{"formula": "LiIn", "sg": "Pm-3m", "xc": "DFT (r2SCAN)", "DOS within ~0.2 eV of EF [states/eV per atom]": 0.270, "mean Fermi velocity ⟨vF⟩ [10⁵ m/s]": 13.15}
{"formula": "B2 NiAl", "case": "+3.6% uniaxial strain along [001]", "xc": "DFT (r2SCAN)", "DOS within ~0.2 eV of EF [states/eV per atom]": 0.407, "mean Fermi velocity ⟨vF⟩ [10⁵ m/s]": 7.096, "axial stress under uniaxial loading (tensile positive) [GPa]": 4.359}
{"formula": "ZrTaMo2Si4", "sg": "Pmm2", "xc": "RPBE", "DOS within ~0.2 eV of EF [states/eV per atom]": 0.600}
{"formula": "Ga2AlN2Sb", "sg": "I-4m2", "xc": "DFT-PBE", "DOS within ~0.2 eV of EF [states/eV per atom]": 0.326}
{"formula": "ZrTiGeSi3", "sg": "#5", "case": "-1% biaxial strain in the (001) plane", "xc": "DFT (LDA)", "DOS within ~0.2 eV of EF [states/eV per atom]": 0.346, "E_strained − E_unstrained [meV atom⁻¹]": 3.567, "average of the two in-plane principal stresses (tension taken as positive) [GPa]": -3.460}
{"formula": "ordered Hf0.5Ti0.5N", "sg": "#123", "case": "at 4 GPa", "xc": "DFT-PBE", "DOS within ~0.2 eV of EF [states/eV per atom]": 0.408, "mean Fermi velocity ⟨vF⟩ [10⁵ m/s]": 7.394}
{"formula": "Lu2PtCoC2", "sg": "Pmmm", "xc": "DFT-PBEsol", "DOS within ~0.2 eV of EF [states/eV per atom]": 0.489}
{"formula": "Zr2HF", "sg": "P-4m2", "xc": "DFT-PBEsol", "DOS within ~0.2 eV of EF [states/eV per atom]": 0.470, "mean Fermi velocity ⟨vF⟩ [10⁵ m/s]": 3.480}
{"formula": "NiMoP2", "sg": "#194", "case": "+2.4% uniaxial strain along [0001]", "xc": "DFT-PBEsol", "DOS within ~0.2 eV of EF [states/eV per atom]": 0.310, "E_strained − E_unstrained [meV atom⁻¹]": 5.933, "axial stress under uniaxial loading (tensile positive) [GPa]": 5.737}
{"formula": "fluorite-type CoSi2", "sg": "#225", "case": "at 6 GPa", "xc": "DFT-PBE", "DOS within ~0.2 eV of EF [states/eV per atom]": 0.337, "mean Fermi velocity ⟨vF⟩ [10⁵ m/s]": 7.564}
{"formula": "δ2-MoN", "case": "+1.6% biaxial strain in the (11-20) plane, other dimensions held", "xc": "DFT-PBE", "DOS within ~0.2 eV of EF [states/eV per atom]": 0.491, "mean Fermi velocity ⟨vF⟩ [10⁵ m/s]": 6.729}
{"formula": "AgInOS", "sg": "#156", "case": "at 4 GPa", "xc": "DFT (r2SCAN)", "DOS within ~0.2 eV of EF [states/eV per atom]": 0.388, "mean Fermi velocity ⟨vF⟩ [10⁵ m/s]": 2.708}
{"formula": "W3Ag", "sg": "#10", "xc": "DFT-PBEsol", "DOS within ~0.2 eV of EF [states/eV per atom]": 0.722}
{"formula": "B2 AuZn", "xc": "DFT (LDA)", "DOS within ~0.2 eV of EF [states/eV per atom]": 0.216}
{"formula": "Fe3Co2Pt", "sg": "#164", "case": "+2.25% shear strain between [11-20] and [0001]", "xc": "DFT-PBEsol", "DOS within ~0.2 eV of EF [states/eV per atom]": 1.042, "spin polarization around the Fermi energy [%]": -72.98, "highest spin magnetic moment among all atomic sites [Bohr magnetons]": 2.740, "E_strained − E_unstrained [meV atom⁻¹]": 0.433, "stress in shear [GPa]": 0.552}
{"formula": "Cu2AuAg", "sg": "#25", "case": "-0.5% biaxial strain in the (001) plane", "xc": "DFT-PBE", "DOS within ~0.2 eV of EF [states/eV per atom]": 0.291, "E_strained − E_unstrained [meV atom⁻¹]": 0.595, "average of the two in-plane principal stresses (tension taken as positive) [GPa]": -0.937}
{"formula": "AuIn2Sn2", "sg": "#41", "case": "+3% biaxial strain in the (001) plane", "xc": "DFT-PBE", "remark": "doubtful", "DOS within ~0.2 eV of EF [states/eV per atom]": 0.484}
{"formula": "La2NiVO6", "sg": "#123", "xc": "MS2", "DOS within ~0.2 eV of EF [states/eV per atom]": 0.237, "spin polarization around the Fermi energy [%]": 99.87, "highest spin magnetic moment among all atomic sites [Bohr magnetons]": 1.421}
{"formula": "TiAs", "sg": "#225", "case": "-4.5% biaxial strain in the (001) plane", "xc": "DFT (r2SCAN)", "DOS within ~0.2 eV of EF [states/eV per atom]": 0.681, "mean Fermi velocity ⟨vF⟩ [10⁵ m/s]": 4.955, "E_strained − E_unstrained [meV atom⁻¹]": 84.84, "average of the two in-plane principal stresses (tension taken as positive) [GPa]": -18.97}
{"formula": "IrPtO4", "sg": "#164", "case": "+1.6% biaxial strain in the (0001) plane", "xc": "PBE+D3(BJ)", "DOS within ~0.2 eV of EF [states/eV per atom]": 0.467, "average of the two in-plane principal stresses (tension taken as positive) [GPa]": 6.713}
{"formula": "HfZr2Nb2N5", "sg": "#160", "case": "at 16 GPa", "xc": "r²SCAN+SOC", "DOS within ~0.2 eV of EF [states/eV per atom]": 0.321}
{"formula": "CoNiAl2", "sg": "#123", "xc": "DFT-PBEsol", "DOS within ~0.2 eV of EF [states/eV per atom]": 0.634, "mean Fermi velocity ⟨vF⟩ [10⁵ m/s]": 3.777, "spin polarization around the Fermi energy [%]": -6.27, "highest spin magnetic moment among all atomic sites [Bohr magnetons]": 0.379}
{"formula": "LaCoAl2", "sg": "#65", "case": "+3% biaxial strain in the (001) plane", "xc": "DFT (LDA)", "DOS within ~0.2 eV of EF [states/eV per atom]": 0.902}
{"formula": "TaSi4CGe4", "sg": "#160", "xc": "DFT-PBE", "DOS within ~0.2 eV of EF [states/eV per atom]": 0.358}